r²SCAN+rVV10 run on β-Si3N4(0001) surface terminated with 6.0 NH2 and 6.0 NH per nm², band of the antisymmetric N-H stretch of weakly hydrogen-bonded NH2 bonded to Hf and Si (one mode per cell) at the reacting site before the step N-HfCl3* + NH3 → N-HfCl2(NH2)* + HCl (earlier: HfCl4 binds at N-H and loses Cl as HCl), lateral cell size 1.5 nm² finished: mean bond distance of the stretching bonds = 1.013 angstrom, k_∥ (Cartesian, interatomic, along the bond) = 41.1 eV/Å², H···N H-bond distance = 2.26 angstrom
PBEsol run on amorphous SiO2 with 4.1 OH per nm², band of the symmetric C-H stretch of CH2 bonded to two C (mixed with the symmetric C-H stretch of CH2 bonded to C and Si; one mode per cell) at the reacting site after the step O-H* + Si(nPr)Cl3 → O-Si(nPr)Cl2* + HCl, 1.5 nm² cell (remark: one small patch, and a learned potential made the glass; the product may have lower forms) finished: mean bond distance of the stretching bonds = 1.106 angstrom
PBEsol run on H/Si(100)-(2×1) at 1 ML coverage (one H on each dimerized Si), band of the antisymmetric C-H stretch of CH2 bonded to two C (mixed with the antisymmetric C-H stretch of CH2 bonded to C and Si; one mode per cell) at the reacting site after the step Si-H* + Si(nPr)(OMe)3 → Si-Si(nPr)(OMe)2* + MeOH, lateral cell size 1.2 nm² (remark: the product may have lower forms) finished: mean bond distance of the stretching bonds = 1.107 angstrom
rev-vdW-DF2 run on Si0.5Ge0.5(100)-(2×1) with the single dangling bond of every dimer atom passivated by H, band of the Si-H stretch of SiH bonded to Ge and two Si (mixed with the Si-H stretch of SiH bonded to two Ge and Si; one mode per cell), lateral cell size 1.2 nm² (remark: one random arrangement of the alloy) finished: mean bond distance of the stretching bonds = 1.506 angstrom
PBEsol run on OH-covered monoclinic HfO2(-111) (2.3 terminal OH nm⁻², 2.3 bridging OH nm⁻²), band of the O-H stretch of hydrogen-bonded OH bonded to two Hf (2 modes per cell) at the reacting site before the step O-H* + HfBr4 → O-HfBr3* + HBr, lateral cell size 1.3 nm² finished: mean bond distance of the stretching bonds = 1.030 angstrom
PBEsol run on hydroxyl-covered (0001) face of alpha-Al2O3 with 15.3 bridged OH groups/nm², band of the C-C stretch of CH3 bonded to C (one mode per cell) at the reacting site after the step O-H* + Hf(MeCp)2Me(OMe) → O-Hf(MeCp)2(OMe)* + CH4, lateral cell size 1.4 nm² (remark: the product may have lower forms) finished: mean bond distance of the stretching bonds = 1.495 angstrom
PBEsol run on dimerized Ge(100)-(2×1) slab with one Ge–OH and one Ge–H bond per dimer (all Ge–OH on the same side of the row), band of the symmetric C-H stretch of CH3 bonded to C (3 modes per cell) at the reacting site after the step O-H* + Hf(NEtMe)4 → O-Hf(NEtMe)3* + HNEtMe, lateral cell size 1.3 nm² (remark: the product may have lower forms) finished: mean bond distance of the stretching bonds = 1.105 angstrom
rev-vdW-DF2 run on AlN(0001) covered by 3/4 ML OH + 1/4 ML H2O at Al atop sites, band of the O-H stretch of hydrogen-bonded OH2 bonded to Al (the 4th highest in wavenumber of 6 such; one mode per cell), lateral cell size 1.0 nm² (remark: the slab has an unscreened polarization field) finished: mean bond distance of the stretching bonds = 1.034 angstrom
r²SCAN+rVV10 run on clean AlAs(110), band of the C-C stretch of CH3 bonded to C (mixed with the rock of CH3 bonded to C; one mode per cell) at the reacting site after the step AsH2C(CH3)3(g) → AsHC(CH3)3* + H* (at two bonded surface atoms (bare Al and bare As)), 1.4 nm² cell (remark: the product may have lower forms) finished: mean bond distance of the stretching bonds = 1.524 angstrom, k_∥ (Cartesian, interatomic, along the bond) = 17.4 eV/Å², fraction of the band's vibrational character from the assigned motion = 60 %
rev-vdW-DF2 run on clean (0001) surface of ruthenium, band of the C-H stretch of CH3 bonded to Ru and Si (the 2nd highest in wavenumber of 3 such; one mode per cell) at the reacting site before the step Cl* + SiMe3* → SiMe3Cl (earlier: SiMe3Cl dissociates at its bond to Cl), lateral cell size 1.0 nm² finished: mean bond distance of the stretching bonds = 1.135 angstrom
rev-vdW-DF2 run on 4H-SiC(0001), with one OH on each top Si atom, band of the antisymmetric C-H stretch of CH3 bonded to Si (6 modes per cell) at the reacting site after the step O-H* + SiMe3(NMe2) → O-SiMe3* + HNMe2, 1.0 nm² cell (remark: an idealized termination; the product may have lower forms) finished: mean bond distance of the stretching bonds = 1.102 angstrom